We ran r2SCAN+rVV10 on C₄H₁₀CuN₁₂ [P2₁/c] and found that its number of 1s electrons per hydrogen atom in filled states is 0.6 and its H 1s-band center vs. VBM (occupied states) is -6.14 eV.

When NH₄VO₂(HPO₄) [Pca2₁] is calculated with HSE06, the calculated minimum direct energy gap is 3.95 eV and the calculated electronic band gap Eg with SOC included is 3.95 eV.

We ran r2SCAN shifted to the HSE06 gap on CaMgSnF₆ [P312] and found that its refractive index in the long-wavelength limit is 1.59, its high-frequency dielectric constant is 2.52, its refractive index at 589 nm is 1.61, its optical anisotropy Δn in the long-wavelength limit is 0.013, its birefringence at 589 nm is 0.012 and its Abbe number is 33.

When ZrPd₁₂Sn₃ [P4/mmm] is calculated with r2SCAN, the imaginary dielectric function ε2 (interband only) at 3 eV is 13 and the imaginary dielectric function ε2 (interband only) at 5 eV is 6.9.

When ordered SrPd₂In₁.₅Ga₀.₅ [P4̄m2] is calculated with r2SCAN, the E_f is -0.68 eV per atom.

When ordered Cs₀.₁₂₅Rb₀.₅K₀.₃₇₅F [R3̄m] is calculated with r2SCAN shifted to the HSE06 gap, the refractive index in the long-wavelength limit is 1.44, the high-frequency dielectric constant is 2.06, the refractive index at 589 nm is 1.44, the optical anisotropy Δn in the long-wavelength limit is 0.000, the birefringence at 589 nm is 0.000 and the Abbe number is 90.

We ran r2SCAN on ZrAu₂Zn [Pmmn] and found that its plasma frequency is 5.12 eV, its √⟨v_F²⟩ is 6.85 ×10⁵ m/s, its bulk resistivity × electron mean free path is 13.4 ×10⁻¹⁶ Ω m², its lowest free-carrier plasma energy is 4.88 eV, its ħω_p (max) is 5.29 eV and its ρ0λ along the best axis is 13.0 ×10⁻¹⁶ Ω m².

We ran r2SCAN+rVV10 on Rb₃Se₂S [P6̄2m] and found that its E_f is -1.10 eV per atom.

We ran r2SCAN on PdZr3S6 [R-3] and found that its reflectivity at 450 nm is 30 %, its reflectivity at 550 nm is 29 %, its reflectivity at 633 nm is 28 % and its reflectivity at 650 nm is 30 %.

When MnBr₂ [R3̄m] is calculated with r2SCAN+U+rVV10 shifted to the HSE06 gap, the optical absorption edge at 1 μm⁻¹ (direct transitions only) is 4.94 eV, the calculated absorption onset energy minus bandgap is 0.82 eV, the optical absorption edge at 10 μm⁻¹ (direct transitions only) is 5.49 eV, the direct absorption coefficient at 589 nm is 0.00 per μm and the ideal solar cell efficiency for a 0.5 μm thick absorber with direct absorption only is 0.0 %.

When MnFe₂Pd₉ [P4/mmm] is calculated with r2SCAN, the spontaneous magnetization is 0.92 T and the spin polarisation P(EF) is -52 %.

When PaBr4 [I41/amd] is calculated with HSE06, the calculated minimum direct energy gap is 3.04 eV.

We ran r2SCAN+rVV10 on Sr₆In₂NF [Fm3̄m] and found that its DOS at the Fermi level is 0.34 per eV per atom.

When CaTa₂Al₄ [I4/mmm] is calculated with r2SCAN, the Fermi-level DOS including spin-orbit effects is 0.54 per eV per atom and the cohesive energy with SOC is 4.77 eV per atom.

When TiGeTe₃ [Pnma] is calculated with r2SCAN+rVV10, the Vzz(Ti) is -2.14 ×10²¹ V/m², the EFG asymmetry parameter η at the Ti site is 0.27, the abs(CQ) for Ti is 12.8 MHz, the frequency of the uppermost Ti NQR line is 2.72 MHz, the Vzz(Ge) is -2.30 ×10²¹ V/m² and the EFG asymmetry parameter η at the Ge site is 0.83.

We ran r2SCAN on Zr₆MnAg [I4/mmm] and found that its mean atoms-in-molecules (AIM) charge on Zr is 0.38 e, its mean atoms-in-molecules (AIM) charge on Mn is -0.91 e and its mean atoms-in-molecules (AIM) charge on Ag is -1.38 e.

We ran r2SCAN on the 193Ir Mössbauer spectrum of Ir5Zn2GeB2 [P4/mbm] and found that its average isomer shift relative to Ir metal is -0.88 mm/s.

We ran r2SCAN on Ba₂AuIn₇ [P4mm] and found that its E_f is -0.56 eV per atom.

When Tm2Au2Sn [P42/mnm] is calculated with r2SCAN, the DOS at the Fermi level is 0.27 per eV per atom.

We ran r2SCAN on La₃YNi₂ [C2/m] and found that its bulk modulus K is 34 GPa.

We ran r2SCAN+rVV10 on Tl2Sn2S3 [C2/c] and found that its electron effective mass in a direction tilted 2 degrees from the c axis is 0.20 mₑ, its electron mass in a direction 2° away from the perpendicular to the b–c plane is 0.31 mₑ and its conduction-band effective mass along b is 0.85 mₑ.

We ran r2SCAN+rVV10 shifted to the HSE06 gap on GaGeBr5 [Cc] and found that its refractive index in the long-wavelength limit is 2.03, its high-frequency dielectric constant is 4.11, its refractive index at 589 nm is 2.12, its optical anisotropy Δn in the long-wavelength limit is 0.066, its birefringence at 589 nm is 0.102 and its Abbe number is 13.

We ran r2SCAN on MoRh [P4/mmm] and found that its mean atomic volume is 14.5 Å3/atom.

When Rh₃IrZn₄ [P4/mmm] is calculated with r2SCAN, the reflectance trough wavelength is 590 nm and the R_min at the reflectivity dip is 41 %.

When PbICl [Pnma] is calculated with r2SCAN + spin-orbit coupling, the r2SCAN band gap with spin-orbit coupling is 2.36 eV.

We ran r2SCAN on Ca₂PdAu₃Zn₄ [P4̄m2] and found that its 3d-projected local density of states at the Fermi level per eV per calcium atom is 0.46, its 4d-projected local density of states at the Fermi level per eV per palladium atom is 0.22, its 5d-projected local density of states at the Fermi level per eV per gold atom is 0.064 and its 3d-projected local density of states at the Fermi level per eV per zinc atom is 0.006.

We ran r2SCAN shifted to the HSE06 gap on K2SrPuO4 [P2/m] and found that its refractive index in the long-wavelength limit is 1.81, its high-frequency dielectric constant is 3.29, its refractive index at 589 nm is 1.85, its optical anisotropy Δn in the long-wavelength limit is 0.137, its birefringence at 589 nm is 0.153 and its Abbe number is 34.

We ran r2SCAN on ordered Ba₀.₂Sr₀.₈Mg [P4/mmm] and found that its number of 5p electrons per barium atom in filled states is 6.0 and its barium 5p band centre (filled states only, Fermi level at zero) is -14.21 eV.

We ran r2SCAN+rVV10 on Sr₂AlTe₄ [P2₁/m] and found that its DOS at the Fermi level is 0.061 per eV per atom.

When C3H8NaO6P [P21/c] is calculated with r2SCAN+rVV10, the single-crystal elastic constant C46 is -0.1 GPa.

When Pd₄BiAs [P2₁/m] is calculated with r2SCAN, the width of the photon-energy range with hyperbolic dispersion is 0.00 eV and the mean ε2 over 800–2500 nm (interband only, no Drude term) is 43.

When CsBaRhO₃ [C2/m] is calculated with r2SCAN, the E_f is -1.73 eV per atom.